DFT results

transition-state theory on r²SCAN+rVV10 predicts that (cyclopentadienyl)tris(dimethylamido)hafnium adsorbed on a full inhibitor layer of 1,3-dimethylimidazol-2-ylidene (bound by IMe + H* → C5H9N2*; 0.7 per nm²) on amorphous SiO2 surface with an OH density of 4.1 nm⁻² (1.45 nm² cell) (remark: not checked against measurements; one patch of a glass that a learned potential made; the slab has a lower form; with estimated vibrations) has a log10 of the rate coefficient for molecular desorption in s⁻¹ at 150 °C of 12.2.